Simulation summary

| crystal | symmetry | functional | shortest distance between tin and a neighbouring atom [Å] |
|---|---|---|---|
| CdSnO3 | Cm, No. 8 | DFT (PBE) | 2.003 |